BiGa2S4 (space group P4/nnc, No. 126) by perturbation theory (r2SCAN) => clamped-ion permittivity ε_∞ used for AMSET transport calculations 6.3
Ag2CdSnTe4 (space group I-4), temperature: 600, bands: hse06, carriers: electrons, doping: 19 by perturbation theory (r2SCAN) => clamped-ion permittivity ε_∞ used for AMSET transport calculations 11.2
Ga2TeSe2 (space group I4_1md, No. 109) by perturbation theory (r2SCAN) => clamped-ion permittivity ε_∞ used for AMSET transport calculations 6.4
PbLa2S4 (space group I-42d) by perturbation theory (r2SCAN) => clamped-ion permittivity ε_∞ used for AMSET transport calculations 8.3
ScGaO3 (space group Pnma) by perturbation theory (r2SCAN) => clamped-ion permittivity ε_∞ used for AMSET transport calculations 4.5
Sb2TeSe2 (space group R-3m) by perturbation theory (r2SCAN) => clamped-ion permittivity ε_∞ used for AMSET transport calculations 27.0
MgZnTe2 (space group I-42d, No. 122), temperature: 900, bands: hse06, carriers: electrons, doping: 19 by perturbation theory (r2SCAN) => clamped-ion permittivity ε_∞ used for AMSET transport calculations 6.2
HgBeSe2 (space group I-42d, No. 122), temperature: 300, bands: hse06, carriers: electrons, doping: 19 by perturbation theory (r2SCAN) => clamped-ion permittivity ε_∞ used for AMSET transport calculations 7.9